DFT results

According to r2SCAN, Al2CoMn (P4/mmm, #123) has a site magnetic moment (max.) of 2.90 μB, a magnetic polarization J of 0.47 T, a spin polarization ratio at the Fermi energy (absolute value) of 48 % and an energy gain of the FM state over the most stable alternative spin configuration of 93 meV per magnetic atom. According to diffusion Monte Carlo on cohesion (with LDA's fixed nodes, against r2SCAN), α-B2O3 (P3121) has a ΔE_coh (DMC − DFT) of 0.02 eV atom⁻¹. At the r2SCAN+rVV10 level, HgLu2SiO6 (P21/c, #14) shows a calculated density of 8.72 g/cc, an E_compound − E_competing phases of 172 meV atom⁻¹ and a cohesive energy (E_coh) of 6.04 eV atom⁻¹. At the r2SCAN+U level, Ga2Mn5O8 (I-42m, #121) shows a magnetisation μ₀M with spins free to rotate of 0.11 T and a net moment per magnetic atom from an unconstrained noncollinear calculation of 0.38 μB.